Meep, on r2SCAN run on SrRh2Bi2 (P2_1/m, No. 11) finished: WGP extinction ratio at 365 nm = 18.3 dB, wire-grid transmission for the passed polarisation at 365 nm = 66 %
Meep, on r2SCAN run on InGaAl2Bi3As (Pmm2) finished: WGP extinction ratio at 365 nm = 58.5 dB, wire-grid transmission for the passed polarisation at 365 nm = 59 %
Meep, on r2SCAN+U run on VO2(M1) (P2_1/c, No. 14), gap: own, wavelength: 365, period: 100, width: 30, height: 150 finished: WGP extinction ratio at 365 nm = 21.9 dB, wire-grid transmission for the passed polarisation at 365 nm = 69 %
Meep, on r2SCAN with the gap of HSE06 run on Bi2Se2S (R-3m) finished: WGP extinction ratio at 365 nm = 48.6 dB, wire-grid transmission for the passed polarisation at 365 nm = 58 %